DFT results

Formula & Space group & Method & Result \\
\hline
C2H2N8O3Pb & C2/c, no. 15 & r2SCAN+rVV10 & effective electron mass at 3° to the c direction 1.6 m₀; electron effective mass at 3° from the normal to the bc plane 3.7 m₀; effective electron mass in the b direction 4.8 m₀ \\
NbSeSBr2 & P-1, no. 2 & r2SCAN+rVV10 & me* (15° from [110]) 0.87 m₀; effective electron mass at 16° to the c direction 3.6 m₀; me* (13° from [1−11]) 4.4 m₀ \\
PbY2At2 & R-3m, no. 166 & r2SCAN+rVV10 & mn* parallel to the (001) plane 0.27 m₀ \\
BaSr2As2O8 & R-3m, no. 166 & r2SCAN & mn* parallel to the (001) plane 0.45 m₀; me*[001] 0.41 m₀ \\